monoclinic HfO2, titanium at the hafnium position neighboring an oxygen vacancy defect, charge +1, spin 1/2, on the O site with 3 Hf at a mean 2.08 Å, about C1 symmetry, nucleus: O with 1 Ti at 1.96 Å and 2 Hf at 2.09 to 2.15 Å, 1.96 Å from the atom with the most spin | r²SCAN on HSE06 geometries (remark: in a test radical the isotropic part was over 25% off the all-electron value) | isotropic hyperfine parameter a for ¹⁷O 5.11 MHz | ¹⁷O dipolar hyperfine coupling T (A∥ = a_iso + 2T) -1.89 MHz
α-quartz SiO2 (P3221), vacancy of Si next to interstitial H, charge +1, spin 1, about C1 symmetry, nucleus: O with 1 O at 1.21 Å, part of the defect, 1.21 Å from the atom with the most spin | HSE06 hybrid DFT | isotropic hyperfine parameter a for ¹⁷O -35.1 MHz | ¹⁷O dipolar hyperfine coupling T (A∥ = a_iso + 2T) 44.9 MHz | e²qQ/h for ¹⁷O -8.69 MHz | EFG asymmetry parameter η 0.02 | atomic spin population (Voronoi partitioning) 0.960 electrons | s contribution to the site's PAW-sphere spin magnetisation 0.014 electrons
α-Al2O3 (R-3c), Fe on Al's site, charge 0, spin 5/2, about C3 symmetry, nucleus: O with 3 Al at 1.85 to 1.97 Å and 1 Fe at 2.07 Å, 2.07 Å from the atom with the most spin, mean of 3 alike | r²SCAN on HSE06 geometries (remark: in a test radical the isotropic part was over 25% off the all-electron value) | isotropic hyperfine parameter a for ¹⁷O -11.3 MHz | ¹⁷O dipolar hyperfine coupling T (A∥ = a_iso + 2T) -3.36 MHz
monoclinic Ga2O3, nitrogen at the oxygen position neighboring an oxygen vacancy defect, charge +2, spin 1/2, on the O site with 4 Ga at a mean 2.01 Å and the O site with 3 Ga at a mean 1.87 Å, about C1 symmetry, nucleus: O with 3 Ga at 1.84 to 1.96 Å, 2.96 Å from the atom with the most spin | r²SCAN on HSE06 geometries (remark: in a test radical the isotropic part was over 25% off the all-electron value) | isotropic hyperfine parameter a for ¹⁷O -5.58 MHz | ¹⁷O dipolar hyperfine coupling T (A∥ = a_iso + 2T) -5.08 MHz
ZnO, zinc vacancy defect, charge 0, spin 1, about Cs symmetry, nucleus: O with 3 Zn at 2.00 to 2.01 Å, with the most spin, mean of 2 alike | DD-PBE0 on HSE06 geometries | isotropic hyperfine parameter a for ¹⁷O -25.9 MHz | ¹⁷O dipolar hyperfine coupling T (A∥ = a_iso + 2T) -61.1 MHz | e²qQ/h for ¹⁷O -12.7 MHz | atomic spin population (Voronoi partitioning) 0.831 electrons
monoclinic ZrO2 (P21/c), aluminum at the zirconium position, charge 0, spin 1/2, about C1 symmetry, nucleus: O with 1 Al at 2.11 Å and 2 Zr at 2.32 to 2.34 Å, with the most spin | PBEsol on HSE06 geometries (remark: a lower, rearranged state exists) | isotropic hyperfine parameter a for ¹⁷O -25.5 MHz | ¹⁷O dipolar hyperfine coupling T (A∥ = a_iso + 2T) -92.8 MHz | e²qQ/h for ¹⁷O -9.54 MHz | atomic spin population (Voronoi partitioning) 0.645 electrons
InGaZnO4 (P2/m), Co on Ga's site, Ga and Zn ordered in rows, charge 0, spin 2, about Cs symmetry, nucleus: O with 1 Co at 1.98 Å and 3 In at 2.20 to 2.22 Å, 1.98 Å from the atom with the most spin | HSE06 hybrid DFT | isotropic hyperfine parameter a for ¹⁷O -15.6 MHz | ¹⁷O dipolar hyperfine coupling T (A∥ = a_iso + 2T) -3.70 MHz | e²qQ/h for ¹⁷O -0.91 MHz | EFG asymmetry parameter η 0.37 | atomic spin population (Voronoi partitioning) 0.115 electrons | s contribution to the site's PAW-sphere spin magnetisation 0.008 electrons
rutile TiO2, tungsten at the titanium position, charge +1, spin 1/2, about D2h symmetry, nucleus: O with 1 W at 1.92 Å and 2 Ti at 2.05 Å, 1.92 Å from the atom with the most spin, mean of 2 alike | HSE06 hybrid DFT | isotropic hyperfine parameter a for ¹⁷O 2.35 MHz | ¹⁷O dipolar hyperfine coupling T (A∥ = a_iso + 2T) 1.28 MHz | e²qQ/h for ¹⁷O 1.50 MHz | EFG asymmetry parameter η 0.39 | atomic spin population (Voronoi partitioning) -0.006 electrons | p-orbital spin population in the atom's PAW sphere -0.013 electrons